Simulation summary

Compound & Case & Method & Remark & Result \\
\hline
2×1-reconstructed Si(001), otherwise H-terminated & reaction GeH2* → Ge* + H2(g) (elimination from an adsorbed fragment; the group's H leaves with one of its own H atoms) bridging neighbouring atoms of two dimers in one row (Si and Si), 2.36 nm² cell & RPBE//r2SCAN+rVV10 & not checked against measurements & E_act 1.54 eV; reverse barrier from the adsorbed products 1.12 eV \\
amorphous SiO2 with 4.1 OH per nm², carrying the product of O-H* + Ru(EtCp)(dmpd) → O-Ru(EtCp)* + Hdmpd & reaction Ru(EtCp)* + H2 → RuH* + EtCpH, 1.45 nm² cell & HSE06-D3(BJ)//r2SCAN+rVV10 & not checked against measurements; one patch of a glass that a learned potential made; the precursor's own reaction is doubtful; the reference surface isn't in its lowest form; the reference surface relaxed to a lower form; the saddle may be that of another motion; the slab has a lower form & activation barrier from the adsorbed state 1.62 eV; ΔETS (vs. separated reactants) 1.22 eV \\
Cl-covered Si(001)-2×1 & reaction SiH3(g) + Cl* → SiH3Cl(g) (abstraction by a radical) at a surface Ge atom next to Si, 2.36 nm² cell & r2SCAN+rVV10 & this method missed its lab check on barriers; no saddle was found & reaction barrier referenced to the starting point of the path 0.00 eV; energetic span of the reaction path, desorption included (largest rise from any state to a later one) 0.25 eV \\